AlInS₃ in #155, Zn_In, substitution level 1/6 | GGA-PBE (remark: doubtful) | net spin moment of the cell: 1 μB
ordered AlAs₀.₈Sb₀.₂ in #8, S_As (site 1 of 4), substitution level 1/12 | r²SCAN (remark: doubtful) | net spin moment of the cell: 0.046 μB | largest spin moment on one atom: 0.001 μB
BaSrTi2O6 in Imm2, neutral O vacancy (site 2 of 3), 30-atom cell | GGA-PBE (remark: doubtful: the moment doesn't fit the electron count, so bands are partly filled on this k-mesh) | net spin moment of the cell: 1.39 μB | largest spin moment on one atom: 0.229 μB
HfNiO₃ in #148, neutral V_Ni, 40-atom supercell | GGA-PBE | net spin moment of the cell: 12 μB | largest spin moment on one atom: 1.554 μB
GaO₆SbSr₂ in #87, neutral V_Sb, 40-atom supercell | r2SCAN+rVV10 | net spin moment of the cell: 5 μB | largest spin moment on one atom: 0.679 μB
CaO₆Zn₅ in #156, neutral V_Zn (site 4 of 5), 36-atom supercell | GGA-PBEsol (remark: doubtful: the moment doesn't fit the electron count, so bands are partly filled on this k-mesh) | net spin moment of the cell: 1.216 μB | largest spin moment on one atom: 0.240 μB
Mg4SiGe in R-3m, neutral Si vacancy, under +1.6% of biaxial strain in the (0001) plane ({111} on the underlying cubic axes), 24-atom cell | HSE (remark: doubtful) | net spin moment of the cell: 0.250 μB | largest spin moment on one atom: 0.004 μB
Ga2NAs in P-4m2, neutral Ga-on-As antisite, 32-atom cell | PBE+D3(BJ) (remark: doubtful: the moment doesn't fit the electron count, so bands are partly filled on this k-mesh) | net spin moment of the cell: 0.740 μB | largest spin moment on one atom: 0.162 μB